First-principles data

Task: estimate the hybrid DFT (HSE06) result for the Pb(In) defect (site 2 of 3) in In₆Cu₆La in C2/m (1 out of 12).
Answer: ΔE_sub 0.6 eV